compound & symmetry & functional & result \\
\hline
Rb2LiUBr6 & Fm-3m & r2SCAN+U & first-neighbor distance r(Li–Br) 2.71 angstrom; first-neighbor distance r(U–Br) 2.89 angstrom; first-neighbor distance r(Rb–Br) 3.96 angstrom \\
SrEuMnO4 & I4mm & r2SCAN+U & first-neighbor distance r(Mn–O) 1.93 angstrom; first-neighbor distance r(Eu–O) 2.40 angstrom; first-neighbor distance r(Sr–O) 2.40 angstrom \\
Pt2AuZn5 & I4/mmm & DFT-r2SCAN & first-neighbor distance r(Pt–Zn) 2.59 angstrom; first-neighbor distance r(Au–Zn) 2.70 angstrom \\
ScRh2Ga3 & Cmcm & DFT-r2SCAN & first-neighbor distance r(Rh–Ga) 2.47 angstrom; first-neighbor distance r(Sc–Ga) 2.90 angstrom \\
CaAu2Zn9 & I41/amd & DFT-r2SCAN & smallest zinc–zinc separation d_min 2.56 angstrom; first-neighbor distance r(Au–Zn) 2.63 angstrom; first-neighbor distance r(Ca–Zn) 3.31 angstrom \\
CaScPd & P4/nmm & DFT-r2SCAN & first-neighbor distance r(Sc–Pd) 2.73 angstrom; first-neighbor distance r(Ca–Pd) 3.20 angstrom \\
RbMgGaF6 & Imma & DFT-r2SCAN & first-neighbor distance r(Ga–F) 1.87 angstrom; first-neighbor distance r(Mg–F) 1.94 angstrom; first-neighbor distance r(Rb–F) 2.90 angstrom \\
IrSeCl & P3m1 & r2SCAN+rVV10 & first-neighbor distance r(Ir–Se) 2.41 angstrom; first-neighbor distance r(Ir–Cl) 2.53 angstrom \\